Calculated properties

| compound | symmetry | system | method | remark | result |
|---|---|---|---|---|---|
| 4H-SiC | - | Mg-C pair (Mg_Si–C_i), 4H polytype, charge -1, Cs symmetry, atom: the defect's C, with 1 C, 2 Si and 1 Mg as neighbours | r²SCAN | - | on-site force constant (stiffest axis, with all other atoms held) 83.1 eV/Å²; on-site force constant (middle axis, with all other atoms held) 13.0 eV/Å²; on-site force constant (softest axis, with all other atoms held) 9.68 eV/Å² |
| wurtzite BeO | - | vacancy-H pair (Va_O–H_i), charge -1, Cs symmetry, atom: the defect's H, with 3 Be as neighbours | r²SCAN | - | on-site force constant (stiffest axis, with all other atoms held) 20.4 eV/Å²; on-site force constant (middle axis, with all other atoms held) 9.95 eV/Å²; on-site force constant (softest axis, with all other atoms held) 7.71 eV/Å²; harmonic zero-point energy with H less that with D 97 meV |
| diamond-cubic Ge | - | N-vacancy pair (NGe–VGe), at the measured lattice, charge -3, C3v symmetry, atom: the defect's N, with 3 Ge as neighbours | r²SCAN | a nearby empty level may soften the modes too much | on-site force constant (stiffest axis, with all other atoms held) 14.1 eV/Å²; on-site force constant (middle axis, with all other atoms held) 14.0 eV/Å²; on-site force constant (softest axis, with all other atoms held) 2.91 eV/Å² |
| 2H-WSe2 | - | Nb-H pair (Nb_W–H_i), 2H polytype, at the measured lattice, charge 0, C2v symmetry, atom: the defect's H, with 2 W and 1 Nb as neighbours | r²SCAN | - | on-site force constant (stiffest axis, with all other atoms held) 7.25 eV/Å²; on-site force constant (middle axis, with all other atoms held) 6.82 eV/Å²; on-site force constant (softest axis, with all other atoms held) 2.37 eV/Å²; harmonic zero-point energy with H less that with D 64 meV |
| cubic C | Fd-3m | S-H pair (S_C–H_i), charge -1, Cs symmetry, atom: the defect's H, with 1 S as neighbours | r²SCAN | - | on-site force constant (stiffest axis, with all other atoms held) 35.2 eV/Å²; on-site force constant (middle axis, with all other atoms held) 14.4 eV/Å²; on-site force constant (softest axis, with all other atoms held) 10.2 eV/Å²; harmonic zero-point energy with H less that with D 121 meV |
| wurtzite GaN | - | Al-Be pair (AlGa–BeGa), charge 0, Cs symmetry, atom: the defect's Al, with 4 N as neighbours | r²SCAN | - | on-site force constant (stiffest axis, with all other atoms held) 22.7 eV/Å²; on-site force constant (middle axis, with all other atoms held) 21.2 eV/Å²; on-site force constant (softest axis, with all other atoms held) 17.2 eV/Å² |
| periclase (MgO) | - | Li-H pair (Li_Mg–H_i), charge 0, Cs symmetry, atom: the defect's H, with 1 O, 1 Li and 1 Mg as neighbours | r²SCAN | - | on-site force constant (stiffest axis, with all other atoms held) 42.8 eV/Å²; on-site force constant (middle axis, with all other atoms held) 5.07 eV/Å²; on-site force constant (softest axis, with all other atoms held) 1.04 eV/Å²; harmonic zero-point energy with H less that with D 89 meV |
| 2H-MoS2 | P63/mmc | C on S's site next to Se on S's site, 2H polytype, at the measured lattice, charge 0, C3v symmetry, atom: the defect's C, with 3 Mo as neighbours | r²SCAN | - | on-site force constant (stiffest axis, with all other atoms held) 16.5 eV/Å²; on-site force constant (middle axis, with all other atoms held) 16.1 eV/Å²; on-site force constant (softest axis, with all other atoms held) 13.5 eV/Å² |